DFT results

We ran DFT-HSE06 on SrMn₂F₆ in P3̄1m and found that its E_f is -3.28 eV atom⁻¹.

When HfNbCSi in Pmn2₁ is calculated with DFT-PBEsol, the electrical resistivity at 300 K is 80.9 uOhm cm.

When CuAu-I-type PtMn (+0.8% uniaxial strain along [001]) is calculated with DFT-PBEsol, the strain energy per atom is 0.461 meV atom⁻¹ and the stress along the uniaxial loading direction (positive for tension) is 1.415 GPa.

When ScHfRuCo in F4̄3m is calculated with MACE-MPA-0 (machine-learned potential), the E_f is -0.57 eV atom⁻¹.

When Mn4CP in I422 (on the lattice of Mn4BC) is calculated with DFT-PBEsol (remark: without LO-TO splitting), the maximum zone-center phonon frequency (no LO-TO splitting) is 621 cm-1.

We ran DFT-PBEsol on BaCaTi₂O₆ in R3 and found that its V/N is 12.9 Å^3/atom.

When Pt₅AlP in P4/mmm is calculated with DFT-r2SCAN, the ρ_ph(300 K) in the ab plane is 24.80 uOhm cm, the c-axis electron-phonon resistivity at 300 K is 15.73 uOhm cm, the electron-phonon coupling strength λ is 0.151 and the electronic mean free path at T = 300 K is 22.15 nm.

We ran vdW-DF on TiNi₂Al₃ in P4/mmm and found that its E_f is -0.56 eV atom⁻¹.

When Ga₂SSe₂ in I4₁md is calculated with DFT-PBEsol, the second-order elastic constant C33 is 44.98 GPa, the second-order elastic constant C44 is 17.74 GPa, the Poisson's ratio ν_H in the Hill approximation is 0.319, the isotropic aggregate V_P is 3.234 km/s, the transverse acoustic velocity v_T in polycrystalline form is 1.667 km/s and the θ_D from elastic constants is 184.9 K.

We ran r2SCAN+SOC on CaPdAlSi₂ in I4̄m2 (+3.6% biaxial strain in the (100) plane, other dimensions held) and found that its density of states within about 0.2 eV of the Fermi energy is 0.211 states/eV per atom, its strain energy per atom is 32.60 meV atom⁻¹ and its ⟨σ_∥⟩ (tension positive) is 7.584 GPa.

We ran DFT-HSE06 on WNb5 in Cmmm and found that its lowest zone-center optical phonon frequency (negative if imaginary) is 144.3 cm-1.

We ran MACE-MPA-0 (machine-learned potential) on Sr₂CaSe₃ in P3̄m1 and found that its polycrystalline shear modulus in the Voigt-Reuss-Hill approximation is 29.39 GPa, its aggregate Young's modulus Y (VRH) is 72.33 GPa, its second-order elastic constant C11 is 82.03 GPa, its second-order elastic constant C12 is 24.07 GPa, its second-order elastic constant C13 is 28.46 GPa and its second-order elastic constant C33 is 76.71 GPa.

When IrCrO4 in Cmmm is calculated with SevenNet-0 (machine-learned potential), the maximum phonon frequency at Γ (simulation cell) is 693.9 cm-1.

We ran DFT-PBEsol on Ca3SnTe4 in I-42m (remark: without LO-TO splitting) and found that its maximum zone-center phonon frequency (no LO-TO splitting) is 185 cm-1.

We ran DFT-PBEsol on PbSi₃ in P4̄m2 (remark: without LO-TO splitting) and found that its maximum zone-center phonon frequency (no LO-TO splitting) is 441 cm-1.

When La₂CoGe in R3m is calculated with PET-OMat-S (machine-learned potential), the lowest zone-center optical phonon frequency (negative if imaginary) is 58.51 cm-1.